Computed values

calcium rhenium nitride (CaReN3) (space group C2/c, monoclinic) was studied in r2SCAN, averaged at 300 K, over all directions, where its mean hole effective mass m_h* equals 3.17 m_e. Within r2SCAN, averaged at 300 K, over all directions, ordered Ge0.25Si0.75O2 (space group P3221, trigonal) is found to have a mean hole effective mass m_h* of 11.58 m_e. OsAs12O20 (space group I23) was studied in r2SCAN, averaged at 300 K, over all directions, where its mean hole effective mass m_h* equals 4.80 m_e. Within r2SCAN+rVV10, averaged at 300 K, wurtz-stannite Ag2CdGeS4 is found to have a mean hole effective mass m_h* of 0.86 m_e.